Simulation summary

Calculations on the neutral point defect Y_i in CaYZn4 [Immm] (24-atom cell, chemical potentials of the pure elements) with DFT (PBEsol) yield a defect formation energy of 2.09 eV.
With SOGGA, we obtain for the neutral point defect V_Se in CuMnSeTe [Cm] (32-atom cell, chemical potentials of the pure elements) (remark: doubtful: it includes the strain energy of another functional's geometry) a defect formation energy of 2.90 eV.
With HSE06 hybrid DFT, we obtain for the neutral point defect Pd_Y in Y3PtPd2Sn3 [P31m] (27-atom cell, chemical potentials of the pure elements) (remark: doubtful: it includes the strain energy of another functional's geometry) a defect formation energy of 2.71 eV.
With DFT-LDA, we obtain for the neutral point defect V_Cr in ScTaCr4 [F-43m] (24-atom cell, chemical potentials of the pure elements) (remark: doubtful: it includes the strain energy of another functional's geometry) a defect formation energy of 3.88 eV.
Calculations on a neutral Cu interstitial in Y3Sc5N8 [C2/m] (32-atom cell, from the pure elements) with HSE06 hybrid DFT (remark: doubtful: it includes the strain energy of another functional's geometry) yield a defect formation energy of 4.81 eV.
With DFT (PBEsol), we obtain for the neutral point defect Al_i in GaAlNP [Pmn21] (32-atom cell, chemical potentials of the pure elements) a defect formation energy of 2.35 eV.
With DFT-LDA, we obtain for the neutral point defect V_Ge in IrGe2 [Fm-3m] (supercell of 24 atoms, under germanium-rich conditions) (remark: doubtful: it includes the strain energy of another functional's geometry) a defect formation energy of 1.93 eV.
With HSE06 hybrid DFT, we obtain for the neutral point defect V_Zr (13-fold site) in Zr6RhSb2 [P31m] (27-atom cell, chemical potentials of the pure elements) (remark: doubtful: it includes the strain energy of another functional's geometry) a defect formation energy of 3.20 eV.
Calculations on the neutral point defect V_Sc (13-fold site) in Sc3Ru2Au [P4/mmm] (24-atom cell, chemical potentials of the pure elements) with DFT (PBEsol) (remark: doubtful) yield a defect formation energy of 3.69 eV.
Calculations on a neutral Pd vacancy (site 2 of 5) in ZrTiPd14 [P4/mmm] (32-atom cell, from the pure elements) with r2SCAN meta-GGA yield a defect formation energy of 1.15 eV.
Calculations on the neutral point defect La_Cu (9-fold site) in MgLaCu [P-62m] (27-atom cell, chemical potentials of the pure elements) with PET-OMat-S (machine-learned potential) yield a defect formation energy of 1.40 eV.
With SevenNet-l3i5 (machine-learned potential), we obtain for the neutral point defect Si_S in Sc3SiS2 [Immm] (30-atom cell, chemical potentials of the pure elements) a defect formation energy of 3.24 eV.
With SOGGA, we obtain for the neutral point defect V_Cl (site 1 of 2) in Mn2Cl2BrI [Cm] (24-atom cell, chemical potentials of the pure elements) (remark: doubtful: it includes the strain energy of another functional's geometry) a defect formation energy of 3.25 eV.
Calculations on a neutral H interstitial in RhNi4CuAl6 [Amm2] (24-atom cell, from the pure elements) with BEEF-vdW (remark: doubtful: it includes the strain energy of another functional's geometry) yield a defect formation energy of 1.17 eV.
Calculations on the neutral point defect Sn_i in SnGe2Si9 [Cm] (36-atom cell, chemical potentials of the pure elements) with HSE06 hybrid DFT (remark: doubtful: it includes the strain energy of another functional's geometry) yield a defect formation energy of 4.27 eV.
Calculations on the neutral point defect V_O (site 7 of 9) in La5LuO9 [P3m1] (45-atom cell, chemical potentials of the pure elements) with DFT (PBEsol) yield a defect formation energy of 6.51 eV.
Calculations on the neutral point defect Rh_Zn in RhPt2Zn4 [I4/mmm] (28-atom cell, chemical potentials of the pure elements) with r2SCAN meta-GGA yield a defect formation energy of 1.64 eV.
With r2SCAN+rVV10, we obtain for the neutral point defect Nb_Ta (next to 12 Co and 4 Ta) in Ta3NbCo8 [P-4m2] (24-atom cell, chemical potentials of the pure elements) (remark: doubtful: it includes the strain energy of another functional's geometry) a defect formation energy of 0.09 eV.
Calculations on the neutral point defect Cd_Zn in Cd3ZnSTe3 [R3m] (32-atom cell, chemical potentials of the pure elements) with vdW-DF2 (remark: doubtful: it includes the strain energy of another functional's geometry) yield a defect formation energy of 0.49 eV.
Calculations on the neutral point defect V_Ni in BaNi2Si [P63/mmc] (32-atom cell, chemical potentials of the pure elements) with DFT-LDA (remark: doubtful: it includes the strain energy of another functional's geometry) yield a defect formation energy of 1.21 eV.
Calculations on the neutral point defect V_In in MgIr2In [Fm-3m] (32-atom cell, chemical potentials of the pure elements) with HSE06 hybrid DFT (remark: doubtful: it includes the strain energy of another functional's geometry) yield a defect formation energy of 4.95 eV.
Calculations on the neutral point defect Vac_O (next to 3 Ca and 3 V) in Ca2VO3 [C2/m] (48-atom cell, chemical potentials of the pure elements) with r2SCAN meta-GGA yield a defect formation energy of 6.37 eV.
With r2SCAN+D4, we obtain for the neutral point defect V_Cd (site 3 of 3) in Cd3ZnSe4 [Pm] (32-atom cell, chemical potentials of the pure elements) (remark: doubtful: it includes the strain energy of another functional's geometry) a defect formation energy of 3.85 eV.
With WC, we obtain for the neutral point defect V_Ta in Ta2NbO6 [P42/mnm] (36-atom cell, chemical potentials of the pure elements) (remark: doubtful: it includes the strain energy of another functional's geometry) a defect formation energy of 2.40 eV.
Calculations on the neutral point defect V_Zn (site 3 of 3) in CdZnSSe [Pmm2] (24-atom cell, chemical potentials of the pure elements) with r2SCAN meta-GGA yield a defect formation energy of 4.14 eV.
Calculations on the neutral point defect V_La in LaPd6Bi [P4/mmm] (32-atom cell, chemical potentials of the pure elements) with DFT (PBEsol) yield a defect formation energy of 4.77 eV.
With HSE06 hybrid DFT, we obtain for the neutral point defect Ca_i in Ca2Au3InGa4 [P-4m2] (30-atom cell, chemical potentials of the pure elements) (remark: doubtful: it includes the strain energy of another functional's geometry) a defect formation energy of 1.65 eV.
Calculations on the neutral point defect N_i in pyrite-type palladium pernitride [Pa-3] (supercell of 48 atoms, under palladium-rich conditions) with TM (remark: doubtful: it includes the strain energy of another functional's geometry) yield a defect formation energy of 2.43 eV.
Calculations on the neutral point defect V_Au in Pd2AuSn [P4/mmm] (32-atom cell, chemical potentials of the pure elements) with r2SCAN+D3(BJ) yield a defect formation energy of 0.69 eV.
With r2SCAN+D3(BJ)+SOC, we obtain for the neutral point defect V_Sc in Sc2Pt2In [P4/mbm] (30-atom cell, chemical potentials of the pure elements) (remark: doubtful: it includes the strain energy of another functional's geometry) a defect formation energy of 4.06 eV.
Calculations on the neutral point defect V_S (site 5 of 6) in Cd4Zn3S6Se [R3m] (42-atom cell, chemical potentials of the pure elements) with r2SCAN+D4 (remark: doubtful: it includes the strain energy of another functional's geometry) yield a defect formation energy of 4.40 eV.
With PET-OMat-S (machine-learned potential), we obtain for a neutral La interstitial in BaLaTi2O5 [P4/mmm] (36-atom cell, from the pure elements) a defect formation energy of 7.72 eV.